Computed values

When Ti(Hf)-v(O) in o-hafnium(IV) oxide (Pca21) is calculated with HSE, the metastable (1+/0) CTL above the VBM is 4.22 eV, the metastable (1+/0) CTL below the CBM is 1.86 eV, the metastable (0/1−) CTL above the VBM is 4.21 eV, the metastable (0/1−) CTL below the CBM is 1.87 eV, the metastable (2−/3−) CTL above the VBM is 5.61 eV and the metastable (2−/3−) CTL below the CBM is 0.48 eV.

We ran r²SCAN on N(O)-H(i) in monoclinic zirconium(IV) oxide and found that its metastable (4+/3+) CTL above the VBM is 0.68 eV, its metastable (3+/2+) CTL above the VBM is 0.10 eV, its metastable (2+/1+) CTL above the VBM is 1.24 eV and its metastable (1+/0) CTL above the VBM is 0.63 eV.

When v(O)-v(O) in monoclinic hafnium zirconate (Pc) (compositionally ordered alloy) is calculated with HSE, the metastable (1−/2−) CTL above the VBM is 4.91 eV, the metastable (1−/2−) CTL below the CBM is 0.67 eV, the metastable (2−/3−) CTL above the VBM is 5.34 eV, the metastable (2−/3−) CTL below the CBM is 0.24 eV, the metastable (3−/4−) CTL above the VBM is 5.19 eV and the metastable (3−/4−) CTL below the CBM is 0.39 eV.